| crystal | symmetry | method | result |
|---|---|---|---|
| ScZnTe | R-3m, no. 166 | r²SCAN+rVV10 | work function W of the 2D sheet 4.38 eV; layer height h from lowest to highest nucleus 6.03 angstrom; monolayer strain on release from the crystal 0.0 %; bulk interlayer spacing 9.41 angstrom; shortest interlayer contact 4.20 angstrom |
| Sc3LiBr8 | R-3m, no. 166 | r²SCAN+rVV10 | work function W of the 2D sheet 3.81 eV; net magnetisation M of the isolated layer 2 μB per formula unit; layer height h from lowest to highest nucleus 3.26 angstrom; monolayer strain on release from the crystal 0.0 %; bulk interlayer spacing 6.38 angstrom; shortest interlayer contact 3.88 angstrom |
| zirconium(IV) telluride (ZrTe2) | R-3m, no. 166 | r²SCAN+rVV10 | work function W of the 2D sheet 4.97 eV; layer height h from lowest to highest nucleus 3.53 angstrom; monolayer strain on release from the crystal 0.3 %; bulk interlayer spacing 6.98 angstrom; shortest interlayer contact 4.14 angstrom |
| SnTiSe4 | P2/m, no. 10 | r²SCAN+rVV10 | work function W of the 2D sheet 6.00 eV; layer height h from lowest to highest nucleus 3.11 angstrom; bulk interlayer spacing 6.13 angstrom; shortest interlayer contact 3.63 angstrom |